DFT results

Sr0.5Pb0.5TiO3/CaSnO3 on SrTiO3(001) by a dielectric-dependent hybrid+SOC → valence band offset (Sr0.5Pb0.5TiO3 relative to CaSnO3) 1.87 eV, calculated bandgap of Sr0.5Pb0.5TiO3 2.54 eV, calculated bandgap of CaSnO3 5.19 eV
Ir3Mg in contact with amorphous SiO2 by r²SCAN with HSE06 band edges (remark: a learned potential made the glass; doubtful) → EF − Ev at the interface 5.28 eV
MgPd11P2 in P4/mmm by DFT (r2SCAN) → average volume per atom 15.0 Å³/atom
Fm-3m Na2S(111) on I41/a SrAu2O4(100), fit 2 by r²SCAN+rVV10 → work of interfacial separation 0.954 J m⁻², shortest interatomic distance across the interface 2.12 Å, dipole-induced potential shift at the interface -2.05 eV
GaP(111)B (F-43m)/InSe(0001) (R3m) interface by r²SCAN+rVV10 → shortest interatomic distance across the interface 3.65 Å, dipole-induced potential shift at the interface 0.167 eV
P4/mbm KAlF4(001) on R-3 BaSnF6(10-10) by r²SCAN+rVV10 → work of interfacial separation 0.152 J m⁻², shortest interatomic distance across the interface 2.66 Å, dipole-induced potential shift at the interface -0.0163 eV
Ag(110) (Fm-3m) contact to MgAl2O4(110) (Fd-3m) by r²SCAN+rVV10 with HSE06 band edges (remark: this method failed a lab check: a barrier's change between two metals on one substrate) → Ec − EF at the interface 3.14 eV, EF − Ev at the interface 4.13 eV
In0.5Ga0.5As0.9375Sb0.0625/Al0.125Ga0.875As0.625Sb0.375 heterojunction, (001) orientation, at the in-plane lattice constant of InP by HSE06+SOC → conduction band offset (Al0.125Ga0.875As0.625Sb0.375 relative to In0.5Ga0.5As0.9375Sb0.0625) 0.448 eV, valence band offset (In0.5Ga0.5As0.9375Sb0.0625 relative to Al0.125Ga0.875As0.625Sb0.375) -0.202 eV, calculated bandgap of In0.5Ga0.5As0.9375Sb0.0625 0.562 eV, calculated bandgap of Al0.125Ga0.875As0.625Sb0.375 0.809 eV
Ir4Zn2GaAl in P4/mmm by r²SCAN+rVV10 → r2SCAN+rVV10 work of adhesion Wad with Cu(111) 3.77 J m⁻²
AlGaAs2(001) contacted by CoSi by r²SCAN with HSE06 band edges (remark: this method failed a lab check: a barrier's change between two contacts on one III–V crystal; this method failed a lab check: a barrier's change between two nitrides or other such compounds on Si or Ge) → Ec − EF at the interface 0.881 eV, EF − Ev at the interface 0.858 eV
ZnS(100) (F-43m)/LaAlO3(01-12) (R-3c) interface, fit 3 by r²SCAN+rVV10 → shortest interatomic distance across the interface 1.88 Å
YRu2Si2 in I4/mmm by DFT (PBEsol) → magnetic moment per atom 0.00 μB per atom